Task: estimate the rev-vdW-DF2 on r²SCAN+rVV10 geometries result for one Ru atom on free-standing pristine monolayer 1H-MoSe2 (remark: not checked against measurements).
Answer: penetration barrier through the sheet from the landing site 1.00 eV